DFT results

Crystal & Symmetry & Case & Method & Remark & Electron band mass [m_e] \\
\hline
Zr$_3$HfSe$_{12}$ & Cm, no. 8 & +3% axial strain along [010] at fixed cross-section & r²SCAN & doubtful & 0.49 \\
BiCaBaBr & R$\bar{3}$m, no. 166 & - & r²SCAN & - & 0.67 \\
MnRb$_2$Br$_4$ & Fmmm, no. 69 & -2% [001] uniaxial strain & GGA-PBEsol & doubtful & 4.72 \\
In$_2$Bi$_2$Sb$_2$S$_9$ & C2/m, no. 12 & - & r²SCAN+D3(BJ) & - & 0.29 \\
SrGeCl$_6$ & R$\bar{3}$m, no. 166 & - & r²SCAN & - & 0.41 \\
BaSF & C2/m & - & GLLB-SC & - & 2.11 \\
Rh$_3$CoSb$_4$S$_4$ & R3, no. 146 & using the CoRh$_3$As$_4$S$_4$ cell parameters & rSCAN & - & 1.97 \\
AlTlMgTe$_4$ & I$\bar{4}$, no. 82 & - & r²SCAN & - & 0.35 \\
C20Br14N4 & P-1 & at 3 GPa & r²SCAN+D3(BJ) & - & 1.49 \\
CO$_{14}$ & R$\bar{3}$m, no. 166 & - & r²SCAN+rVV10+SOC & - & 1.66 \\
Al$_2$AgS$_3$I & Cm, no. 8 & - & GGA-PBEsol & - & 0.24 \\
K3TeO3F3 & R3 & - & r²SCAN+D3(BJ) & - & 0.77 \\